DFT results

Task: estimate the transition-state theory on rev-vdW-DF2//r²SCAN+rVV10 result for the reaction AlEt3 → AlEt2* + Et* (AlEt3 = triethylaluminium) at a full inhibitor layer of aniline (bound by aniline → C6H6N* + ½ H2; 1.9 per nm²), less one molecule per cell, on bare Ru(0001) slab (1.57 nm² cell, gas at 10 Pa) (remark: not checked against measurements; an unconfirmed saddle; the product can fall back, so it assumes a further step that takes 1 s; with estimated vibrations).
Answer: log10 of net reaction events per site per second at 150 °C, disregarding competing reactions 2.8, log10 of net reaction events per site per second at 250 °C, disregarding competing reactions 2.2 and log10 of net reaction events per site per second at 350 °C, disregarding competing reactions 1.9